DFT results

* Ge2 Ni2 Pd1 Si1 in P4mm: vdW-DF-cx DOS near EF (about ±0.4 eV) 0.451 states/eV per atom